Calculated properties

Task: estimate the rev-vdW-DF2 result for H₂* on F-precovered Mo(321), 10.8 F nm⁻² (surface cell area 1.11 nm²) (remark: a rough estimate, and no saddle).
Answer: energy cost of forcing the molecule through the layer, with respect to the gas 0.36 eV

Q: What does rev-vdW-DF2 give for Ru(C2H5)Cp(CO)2 adsorbed on Ru(0001) precovered with 10.1 O per nm² (surface cell area 1.59 nm²) (remark: a rough estimate, and no saddle; the path's top lies elsewhere)?
A: The energy cost of forcing the molecule through the layer, with respect to the gas is 0.64 eV.

Q: What does rev-vdW-DF2 give for H₂* on I-precovered Ir(111), 6.8 I nm⁻² (surface cell area 1.03 nm²) (remark: a rough estimate, and no saddle)?
A: The energy cost of forcing the molecule through the layer, with respect to the gas is 0.69 eV.

Q: What does r2SCAN+rVV10//rev-vdW-DF2 give for H₂(ads) on (Al,Ni)-terminated NiAl(110) with Cl preadsorbed at 8.5 nm⁻² (surface cell area 0.94 nm²) (remark: a rough estimate, and no saddle)?
A: The energy cost of forcing the molecule through the layer, with respect to the gas is 0.79 eV.